SevenNet-0 (machine-learned potential) run on GeSiO4 in Cmmm finished: E_form = -2.13 eV atom⁻¹
GGA-PBEsol run on kotulskite (palladium monotelluride), In incorporated on the Pd sublattice (In_{Pd}), 1 out of 16 finished: average DOS within approximately ±0.4 eV of the Fermi level = 0.510 states/eV per atom
PBEsol+D3(BJ) run on magnesium silicon arsenide(11-20) in P3m1, 4.0 Å thin film finished: ionization energy = 5.47 eV
GGA-PBE run on Cd2In3GaO8 in R-3m finished: me* = 0.15 mₑ